Simulation summary

- cubic Laves phase ZrCo2: rev-vdW-DF2 spin moment of Zr 0.00 μB, spin moment of Co 0.00 μB